DFT results

PBE gives Rh on Rh(100), at 750 K and 25 ML/s a diffusion barrier on the terrace of 0.912 eV and an E_a for step descent of 1.21 eV. r2SCAN gives platinum diphosphide [Pnnm, orthorhombic] a computed lowest direct bandgap of 1.34 eV. RPBE gives the (0001) surface of CoBe3Al2 [R-3m] a Cl adsorption energy (RPBE) of -1.78 eV, a ΔE_OH* (RPBE) of -1.92 eV and a RPBE adsorption energy of Cl relative to that of OH of 0.14 eV. Our DFT code (LDA, rigid bands) predicts that F–Si2–CN (ε = +2%, p_2D = 2×10¹³ cm⁻²) has a bandgap Stark shift of 4 meV, a V_G of -3.87 V and a capacitance-equivalent SiO₂ thickness of 1.80 nm. RPBE with the computational hydrogen electrode gives Rh/Ru(0001) at −2% strain an overpotential for the oxygen reduction reaction of 1.13 V and an overpotential η of hydrogen evolution of 0.16 V. VASP (PBEsol, Makov-Payne) gives vacant triply coordinated oxygen site next to one Nb and one Mg atom in HfO2 with Δμ(O) set to −4 eV a thermal ionisation energy of the first trapped electron of 1.43 eV, a correlation energy (U) of 0.453 eV and an E_B of 1.64 eV. r2SCAN predicts that Rh2InSn2 [P-3m1] has a computed band gap of 0.00 eV. r2SCAN gives the (110) surface of MgPtAs [F-43m] a surface energy σ of 0.94 J m-2.